PET-OMat-S (machine-learned potential) predicts that Ca₃Ni₈In (R3m, rhombohedral) (pressure: 15 GPa) has a volume per atom of 13.3 Å³ per atom.

r2SCAN+rVV10 gives Mg₅FeNi₂O₈ (P4/mmm, tetragonal) (remark: not the ground state) a volume per atom of 9.3 Å³ per atom.

PET-OMAD-S (machine-learned potential) gives Al2SbBi (P-4m2) a formation enthalpy of 0.00 eV per atom.

MS1 gives VC (P63/mmc) (started as wurtzite) an electronic density of states near the Fermi level (within about 0.2 eV) of 0.667 states/eV per atom and an average Fermi velocity of 3.704 10⁵ m/s.